| Compound | System | Theory | Remark | Result |
|---|---|---|---|---|
| H–Ge(100)(2×1) with one Ge–H bond per dimer atom | N atom (in C6H14N; bonded to 2 C, and to Ge of the surface) of the adsorbed product of the step Ge-H* + SiH3(NiPr2) → Ge-NiPr2* + SiH4, at a coverage of 0.78/nm² | r2SCAN+rVV10 | the product may have lower forms | smallest bond length d(N–C) 1.46 Å; largest bond length d(N–C) 1.47 Å; adsorbate–surface N–Ge bond length 1.83 Å; perpendicular height above the outermost heavy atom of the adsorbate-free substrate 1.8 Å |
| clean β-Ga₂O₃(010) surface | N atom (in C2H6N; bonded to 2 C, and to Ga of the surface) of reacted SiH(NMe2)3 (split into C4H12N2Si (on Ga and O), H (on Ga) and C2H6N (on Ga)), at a coverage of 0.73/nm² | r2SCAN+rVV10 | the surface is metastable, as it has a lower form; other products may be lower | smallest bond length d(N–C) 1.40 Å; largest bond length d(N–C) 1.46 Å; adsorbate–surface N–Ga bond length 1.89 Å; perpendicular height above the outermost heavy atom of the adsorbate-free substrate 1.7 Å |